Simulation summary

According to CCSD(T)//ωB97X-D3(BJ), the gas-phase dissociative electron attachment e⁻ + OsCl4 → OsCl3⁻ + Cl (remark: not checked against measurements; a ground state's spin is unsure) has a thermochemical threshold energy at 0 K of -0.33 eV.

At the r2SCAN with semicore states level, a Zn atom (bonded to 4 O at 1.93 to 2.01 Å) in amorphous In-Ga-Zn-O (In:Ga:Zn = 1:3:6) (undefected host, quenched structure no. 2) (remark: such values missed their lab check; a learned potential made the glass) shows a quadrupole coupling C_Q of ⁶⁷Zn of 29.9 MHz.

At the ωB97X-D3(BJ) level, gaseous Cu(nacnac)(NH3)⁻ (doublet, in loosely held pieces, anion of: ammine(N,N'-dimethyl-2,4-pentanediiminato)copper) (remark: the ion is at best metastable) shows a Hirshfeld charge on the Cu atom of -0.24 e and a Hirshfeld spin population on the Cu atom of 0.76.

According to scalar-relativistic MP2, a single gas-phase pair of neutral V and Ba atoms (lowest state found, referenced to the free atoms) (remark: not checked against measurements; less sure, as one determinant describes the pair poorly) has an interaction energy (2.4 Å apart) of 0.494 eV.

According to transition-state theory on optB88-vdW//r2SCAN+rVV10, the reaction O-H* + Si2Cl6 → O-Si(SiCl3)Cl2* + HCl on methylated amorphous SiO2 (a model of SiOCH), with 2.8 Si-CH3 and 1.4 OH per nm² (1.45 nm² cell, gas at 10 Pa) (remark: r2SCAN+rVV10 missed its lab check on sticking probabilities; one patch of a glass that a learned potential made; the slab may have a lower form) has a Arrhenius activation energy of the reaction from the adsorbed state (250 °C) of 0.83 eV, a log10 of the rate constant of the reaction from the adsorbed state in s⁻¹ (250 °C) of 2.9, a log10 of the reverse rate constant in s⁻¹ (250 °C) of 0.3 and a log10 of the reaction probability per collision (250 °C) of -7.8.

At the ωB97M-V//r2SCAN+rVV10 level, the reaction In* + 3 F* + 3 H2(g) → In vacancy + InH3(g) + 3 HF(g) at a top In atom (originally bonded to 6 F) on (01-12)-oriented InF3 surface (simulation cell with a 1.17 nm² cross-section parallel to the surface) (remark: r2SCAN+rVV10 missed its lab check on which materials etch) shows an overall reaction energy per atom removed of 5.86 eV.

At the r2SCAN+rVV10//rev-vdW-DF2 level, the reaction Sc(C2H5)I2* → Sc(C2H4)I2* + H* on Al/Sc-terminated Al3Sc(111) (remark: this method puts whole depositions too far uphill) shows a reaction energy (each species adsorbed separately) of 0.08 eV.

According to scalar-relativistic MP2, a single gas-phase pair of neutral Rb and Bi atoms (lowest state found, referenced to the free atoms) (remark: not checked against measurements; lacks spin-orbit coupling, which matters here) has an interaction energy (1.8 Å apart) of 15.39 eV, an interaction energy (2 Å apart) of 7.730 eV, an interaction energy (2.2 Å apart) of 3.947 eV, an interaction energy (2.4 Å apart) of 2.105 eV, an interaction energy (2.6 Å apart) of 0.821 eV and an interaction energy (2.8 Å apart) of 0.062 eV.

At the HSE06 ΔSCF on r2SCAN geometries level, an In atom (neighbours O at 2.02, 2.04, 2.12 and 2.13 Å; nearest metal Ga at 3.17 Å; 2.48 Å from the defect) at an O vacancy (charge +2; the missing O was bonded to 1 In, 2 Ga and 1 Zn; nearest metals Ga at 1.9 Å, Ga at 2.0 Å, Zn at 2.1 Å, In at 2.5 Å and Zn at 3.7 Å) in reduced-density amorphous InGaZnO4 (ρ = 5.24 g cm⁻³) (remark: not checked against measurements; a learned potential made the glass; includes a lasting rearrangement of the glass; without the cell's charged background, about 0.2 eV higher per unit of positive charge) shows a core-level In 3d binding-energy shift (relative to its element's mean in the defect-free film) of 0.63 eV.

According to DD-PBE0, interstitial H in amorphous Ga-Zn oxide (Ga:Zn = 2:1) (168-atom sample no. 5) (remark: a learned potential made the glass; not checked against measurements) has a transition level below conduction band (+1/-1, between each charge's most stable site, counting only the hydride at -1) of 0.82 eV and a transition level below conduction band (+1/-1, between each charge's most stable site) of 0.82 eV.

At the HSE06 on r2SCAN+rVV10 geometries level, wurtzite Zn0.67Mg0.33O with Sn on 2.08% of the cation sites and compensating vacancies on 2.08% of the cation sites (stress-free, one quasi-random Zn30Mg16SnO48 cell, lowest unconstrained path found for polarization reversal in 48 formula units) shows a calculated band gap (at the transition state) of 3.41 eV.

At the r2SCAN+rVV10//rev-vdW-DF2 level, Al(CH3)2Cl(a) → Al(CH3)Cl(a) + CH3(a) on the rhodium (111) surface (remark: this method puts whole depositions too far uphill; the slab's lower magnetic state isn't used) shows a reaction energy (each species adsorbed separately) of -0.25 eV.